| Compound | Symmetry | Case | Theory | Result |
|---|---|---|---|---|
| NiIrFeNb | Pmmm, orthorhombic | - | PBEsol+SOC | electronic density of states near the Fermi level (within about 0.2 eV) 0.611 states/eV per atom; highest spin moment of any atom 1.714 Bohr magnetons; maximum magnitude of the site-projected orbital moment 0.070 Bohr magnetons |
| TaK₂Br₆ | Fm-3m, cubic | biaxially strained by +1.5% in the (001) plane, cell otherwise fixed | DFT-LDA | electronic density of states near the Fermi level (within about 0.2 eV) 0.964 states/eV per atom |